Q: What does MACE-MPA-0 (machine-learned potential) give for a neutral Al vacancy (site 4 of 4) in SrAl6HfO12 (C2) (40-atom cell, from the pure elements)?
A: The energy of formation is 9.7 eV.

Q: What does HSE06 give for the neutral Mo self-interstitial (Mo_i) in CMo2Si2Sr (P4/mmm) (relative to the pure elements, supercell of 24 atoms) (remark: doubtful: it includes the strain energy of another functional's geometry)?
A: The energy of formation is 4.5 eV.